AgSeH in Ama2 was studied in DFT-r2SCAN, where its DOS effective mass m$_d$* of the conduction band equals 0.20 m_0, its 300 K effective density of conduction-band states N$_C$ equals 2.2e+18 cm⁻³, its ΔE to next CB equals 1.66 eV, its m$_h$ equals 0.36 m_0, its density of states effective mass of holes equals 0.51 m_0 and its valence band effective density of states N$_v$ at 300 K equals 9.2e+18 cm⁻³.
YMnIrGe$_2$ in I$\bar{4}$m2 was studied in DFT-r2SCAN, where its volume per atom equals 17 Å³ per atom.
Within DFT-r2SCAN, Y5Zr4 in I4/mmm is found to have a d ln μ/d ln V of the magnetic moment μ of 3.53 and a hydrostatic bulk modulus of 52.9 GPa.
C$_9$H$_{10}$Br$_2$N$_2$O$_3$ in P$\bar{1}$ was studied in r2SCAN+rVV10, where its shear modulus equals 4.1 GPa, its E-modulus equals 11.1 GPa, its transverse contraction ratio equals 0.35, its density equals 2.07 g/cm³, its hydrostatic bulk modulus equals 11.1 GPa and its universal anisotropy equals 6.6.
Within r2SCAN+rVV10 shifted to the HSE06 gap, RbNaSiS$_3$ in P$\bar{1}$ is found to have a long-wavelength refractive index of 1.93, an ε$_∞$ of 3.74, a real part of the complex refractive index at 589 nm of 1.99, an optical anisotropy Δn in the long-wavelength limit of 0.099, a birefringence value (Δn) at λ = 589 nm of 0.113 and an Abbe value of 25.
HfZrTa$_4$ in F$\bar{4}$3m was studied in DFT-r2SCAN, where its imaginary part of the interband dielectric function at 0.5 eV equals 77, its imaginary part of the interband dielectric function at 0.75 eV equals 25, its imaginary part of the interband dielectric function at 1 eV equals 29, its imaginary part of the interband dielectric function at 1.25 eV equals 30, its imaginary part of the interband dielectric function at 1.5 eV equals 26 and its imaginary part of the interband dielectric function at 2 eV equals 24.
YMg$_3$Ag$_2$ in P6/mmm was studied in DFT-r2SCAN, where its partial DOS of Y 4d states at E$_F$ per eV and Y atom equals 1.59 and its partial DOS of Ag 4d states at E$_F$ per eV and Ag atom equals 0.038.
SrBi$_2$TiO$_6$ in R3 was studied in DFT-r2SCAN, where its m$_h$ (∥ ab) equals 3.5 m_0 and its effective hole mass along the crystallographic c axis equals 12 m_0.